Crystal	Symmetry	System	Method	Remark	Result
Ti3Ru8Al5	I4mm, No. 107	V_Ru× center (site 1 of 4), 32 atoms per supercell	DFT-r2SCAN	-	density of states within about 0.4 eV of the Fermi energy 0.594 states/eV per atom
Mn2Ni3Ge	R-3m	-	r²SCAN+rVV10	-	density of states within about 0.4 eV of the Fermi energy 0.517 states/eV per atom; spin polarization around the Fermi energy -17.84 %; largest on-site spin moment 4.024 Bohr magnetons
LaY2Fe9	R-3m, No. 166	V_Fe× center (site 1 of 3), 36 atoms per supercell	DFT-HSE06	-	density of states within about 0.4 eV of the Fermi energy 0.549 states/eV per atom; spin polarization around the Fermi energy -48.53 %; total spin magnetic moment of the cell 58.63 Bohr magnetons; largest on-site spin moment 2.905 Bohr magnetons
Y2Ir3Ga	P63/mmc, No. 194	-	DFT-r2SCAN	-	density of states within about 0.4 eV of the Fermi energy 0.577 states/eV per atom
SrMg8Ir4	I4/mmm, No. 139	Mg_i× center, 52 atoms per supercell	r²SCAN+SOC	-	density of states within about 0.4 eV of the Fermi energy 0.531 states/eV per atom
Cu4Sn3Bi	Pmm2, No. 25	Sb_Bi center, 1 out of 4	HSEsol	-	density of states within about 0.4 eV of the Fermi energy 0.305 states/eV per atom
Co5Pd2Ni	R3m, No. 160	Cu_Co center (site 4 of 5), doped with 20% copper	MS-B86bl	-	density of states within about 0.4 eV of the Fermi energy 0.884 states/eV per atom; spin polarization around the Fermi energy -63.00 %; total spin magnetic moment of the cell 8.463 Bohr magnetons; largest on-site spin moment 1.943 Bohr magnetons
NiCu7Zn4	P-1	Au substituting for Cu (next to 7 Cu, 2 Ni and 3 Zn), 1 in 14	DFT-PBEsol	-	density of states within about 0.4 eV of the Fermi energy 0.342 states/eV per atom
ordered Na0.5Li0.5FeP	P4mm, No. 99	Se_P center (site 2 of 2), 1 out of 8	MS-B86bl	doubtful: the cell isn't fully relaxed	density of states within about 0.4 eV of the Fermi energy 0.448 states/eV per atom
Fe4Co5Ni7	P2/m	Cr substituting for Fe (site 4 of 4), 1 in 8	DFT-PBEsol	doubtful	density of states within about 0.4 eV of the Fermi energy 1.016 states/eV per atom; spin polarization around the Fermi energy -37.98 %; total spin magnetic moment of the cell 39.32 Bohr magnetons; largest on-site spin moment 2.722 Bohr magnetons
Ta3Sn	Pm-3n	Mg substituting for Ta, 1 in 24	r²SCAN+SOC	-	density of states within about 0.4 eV of the Fermi energy 0.804 states/eV per atom
Hf4Zr3C2N5	Cm, No. 8	P_C center (next to 3 Hf and 3 Zr), 1 out of 6	DFT-PBEsol	-	density of states within about 0.4 eV of the Fermi energy 0.289 states/eV per atom
Hf3Zr7Ga3Sb3	P-62m, No. 189	Ga_Hf× center, 32 atoms per supercell	DFT-PBEsol	-	density of states within about 0.4 eV of the Fermi energy 0.648 states/eV per atom
SnGe9	Imm2	neutral O interstitial, 30-atom cell	DFT-r2SCAN	-	density of states within about 0.4 eV of the Fermi energy 0.021 states/eV per atom
ordered Ta0.5Nb0.5C	P-1, No. 2	V_Ta× center (site 2 of 2), 32 atoms per supercell	DFT-PBEsol	-	density of states within about 0.4 eV of the Fermi energy 0.319 states/eV per atom
Ti6CN2O3	P-1, No. 2	C_N× center, 36 atoms per supercell	DFT-HSE06	-	density of states within about 0.4 eV of the Fermi energy 0.322 states/eV per atom